Computed values

| formula | symmetry | case | theory | remark | result |
|---|---|---|---|---|---|
| AlGaSb2 | P-4m2, #115 | silver-for-gallium substitution (Ag_Ga), ordered alloy | r2SCAN+rVV10 with HSE06 band edges | spin-orbit coupling matters here, and is left out; less sure for a partly filled d or f shell; may be too deep; only probably shallow | acceptor ionization energy (0/-) 0.13 eV; (0/-) CTL below the CBM 0.96 eV |
| Al4Sb3As | P-43m, #215 | hydrogen interstitial (H_i), ordered alloy | HSE06 | a lower state may be missing; spin-orbit coupling matters here, and is left out | (+/-) CTL above the VBM 0.61 eV; (+/-) CTL below the CBM 0.82 eV |
| interstitial Co inside the layer of free-standing monolayer InSe | - | - | rev-vdW-DF2 | such values missed their lab check | acceptor ionization energy (0/-) 1.37 eV; (0/-) CTL below the CBM 0.09 eV; ε(0/-1) − E_vac -4.79 eV |
| α-aluminium oxide | - | vacancy–carbon defect pair (V_O–C_Al), spin-polarized, total moment 1 μB at charge state 0 and 2 μB at charge state -1 | HSE06 | it has rearranged away from the named sites; one charge is never the lowest (negative U); the same atoms are lower as another defect | acceptor ionization energy (0/-) 4.45 eV; (0/-) CTL below the CBM 3.66 eV |
| zircon-type hafnium orthosilicate | - | phosphorus–fluorine defect pair (P_Si–F_O), ground-state configuration in each charge state | HSE06 | not checked against measurements | (0/4-) CTL above the VBM 6.25 eV; pressure coefficient of ε(0/-4) − EV 24 meV/GPa; d[EC − ε(0/-4)]/dP 0 meV/GPa |
| ZnMgO2 | Pmc21, #26 | gold interstitial (Au_i), ordered alloy | HSE06 | a lower state may be missing; spin-orbit coupling matters here, and is left out; less sure for a partly filled d or f shell; a charge may not be stable; the host's gap may be too narrow; this method missed its lab check | (2+/+) CTL above the VBM 0.30 eV; (2+/+) CTL below the CBM 3.57 eV |
| wurtzite gallium(III) nitride | - | vacancy–cadmium defect pair (V_Ga–Cd_Ga), spin-polarized, total moment 1 μB at charge state +1 and 0 μB at charge state 0 | DD-r2SCAN | the same atoms are lower as another defect | (+/0) CTL above the VBM 1.35 eV; donor ionization energy (+/0) 2.34 eV |
| β-silicon nitride | P63/m, #176 | magnesium–hafnium defect pair (Mg_Si–Hf_Si), total magnetic moment 1 μB for q = +1 and 0 μB for q = 0, metastable configuration at q = 0 | r2SCAN | one charge would lose its carrier to a band; depends on the cell's size; this method missed its lab check | (+/0) CTL above the VBM -0.10 eV; donor ionization energy (+/0) 5.09 eV |